First-principles data

Task: estimate the vdW-DF-cx result for the (11-20) surface of SrTiSn3 [P63/mmc] (3.5 Å film) (remark: doubtful: it includes the strain energy of another functional's geometry).
Answer: specific surface energy 1.3 J/m^2

Task: estimate the HSE06 result for the (110) surface of ZrNiB₄ [Cmmm] (11.2 Å thick) (remark: doubtful: it includes the strain energy of another functional's geometry).
Answer: specific surface energy 3.4 J/m^2

Task: estimate the MEAM (force field) result for the (111) surface of fcc Ni (10.0 Å thick).
Answer: specific surface energy 1.6 J/m^2
As measured, Ni (Fm-3m) has a mean surface energy of 1.86 J/m².

Q: What does r²SCAN give for the (110) surface of ZrNiBi [F-43m] (8.8 Å film)?
A: The specific surface energy is 0.9 J/m^2.

Task: estimate the r2SCAN+SOC result for the (101̄0) surface of LaScNi₂Sn₂ [P3̄m1] (15.3 Å thick) (remark: doubtful: it includes the strain energy of another functional's geometry).
Answer: specific surface energy 1.6 J/m^2

Task: estimate the MACE-MPA-0 (machine-learned potential) result for the (010) surface of VCr₅ [Cmmm] (18.0 Å thick).
Answer: specific surface energy 3.2 J/m^2

Task: estimate the vdW-DF3-opt2 result for the (100) surface of BaAu₂Sn₂ [P4/nmm] (7.1 Å thick) (remark: doubtful: it includes the strain energy of another functional's geometry).
Answer: specific surface energy 0.8 J/m^2

Q: What does HSE06 give for the (110) surface of CaMgLaAg [P4mm] (5.3 Å thick) (remark: doubtful: it includes the strain energy of another functional's geometry)?
A: The specific surface energy is 0.7 J/m^2.

Task: estimate the HSE12 result for the (010) surface of MgSnZn₂O₄ [Cm] (6.7 Å thick) (remark: doubtful: it includes the strain energy of another functional's geometry).
Answer: specific surface energy 0.4 J/m^2

Task: estimate the r²SCAN result for the (001) surface of CrSbS₃ [Pnma] (18.8 Å thick).
Answer: specific surface energy 0.2 J/m^2

Task: estimate the PBEsol result for the (010) surface of Ba2BiNbO6 [C2/m] (12.0 Å film).
Answer: specific surface energy 0.6 J/m^2

Q: What does PET-MAD-S 1.6 (machine-learned potential) give for the (110) surface of IrGe [Pnma] (7.5 Å thick)?
A: The specific surface energy is 1.8 J/m^2.

Q: What does LDA give for the (010) surface of Hg₃Se₂Te [Cc] (13.3 Å thick) (remark: doubtful: it includes the strain energy of another functional's geometry)?
A: The specific surface energy is 0.3 J/m^2.

Task: estimate the HSE06 result for the (0001) surface of Ni₃Cu₂Al [P3̄m1] (12.3 Å thick) (remark: doubtful: it includes the strain energy of another functional's geometry).
Answer: specific surface energy 2.0 J/m^2

Task: estimate the r²SCAN result for the (010) surface of LaO₂ [Amm2] (3.7 Å thick).
Answer: specific surface energy 0.8 J/m^2

Task: estimate the HSE06 result for the (010) surface of Ni₂GaS₃ [Cc] (10.8 Å thick) (remark: doubtful: it includes the strain energy of another functional's geometry).
Answer: specific surface energy 0.4 J/m^2

Task: estimate the PBEsol result for the (110) surface of Rb2PdF3Cl [Amm2] (7.1 Å film).
Answer: specific surface energy 0.2 J/m^2

Q: What does PET-OMat-S (machine-learned potential) give for the (110) surface of Y₄Au₃Zn [P4/mmm] (5.0 Å thick)?
A: The specific surface energy is 0.9 J/m^2.

Q: What does PBEsol give for the (101̄0) surface of Mg₃Y₃AuCu₂ [P6̄2m] (6.4 Å thick)?
A: The specific surface energy is 1.3 J/m^2.

Task: estimate the PBEsol result for the (110) surface of AgIn₄ [I4/mmm] (4.6 Å thick).
Answer: specific surface energy 0.6 J/m^2

Q: What does HISS give for the (001) surface of Sr₈Ag [I4/mmm] (4.4 Å thick) (remark: doubtful: it includes the strain energy of another functional's geometry)?
A: The specific surface energy is 0.3 J/m^2.

Task: estimate the SCAN+rVV10 result for the (101̄0) surface of Fe [P6/mmm] (4.5 Å thick) (remark: doubtful: it includes the strain energy of another functional's geometry).
Answer: specific surface energy 1.5 J/m^2
As measured, Fe (phase not stated) has a mean surface energy of 2 J/m² (high temperature, creep of wires).

Q: What does LDA give for the (110) surface of BeCdSe₂ [I4̄2d] (6.0 Å thick) (remark: doubtful: it includes the strain energy of another functional's geometry)?
A: The specific surface energy is 0.7 J/m^2.

Task: estimate the PBEsol+D3(BJ) result for the (001) surface of SrSnF₆ [Fm3̄m] (8.7 Å thick).
Answer: specific surface energy 0.4 J/m^2

Q: What does PBEsol give for the (100) surface of Ce₂Pd₂Cd [P4/mbm] (11.5 Å thick)?
A: The specific surface energy is 1.4 J/m^2.

Q: What does MS1 give for the (001) surface of YScSi [I4/mmm] (7.6 Å thick) (remark: doubtful: it includes the strain energy of another functional's geometry)?
A: The specific surface energy is 1.0 J/m^2.

Task: estimate the OFR2 result for the (110) surface of ScIrCoIn [F4̄3m] (8.9 Å thick) (remark: doubtful: it includes the strain energy of another functional's geometry).
Answer: specific surface energy 1.7 J/m^2

Task: estimate the r2SCAN-L result for the (001) surface of Mg₂IrZn₂ [C2/c] (9.9 Å thick) (remark: doubtful: it includes the strain energy of another functional's geometry).
Answer: specific surface energy 1.2 J/m^2

Q: What does PBEsol give for the (10-10) surface of Sc3GaO [P63/mmc] (21.0 Å film)?
A: The specific surface energy is 1.4 J/m^2.

Q: What does HSE06 give for the (11-20) surface of Hf2ZrSiC4 [P3m1] (8.7 Å film)?
A: The specific surface energy is 1.7 J/m^2.

Q: What does r²SCAN give for the (112̄0) surface of Zr₄ZnGaC₂ [P6̄m2] (6.6 Å thick)?
A: The specific surface energy is 1.8 J/m^2.

Q: What does r²SCAN give for the (010) surface of Cu₂HfS₃ [P2₁/m] (7.3 Å thick)?
A: The specific surface energy is 0.5 J/m^2.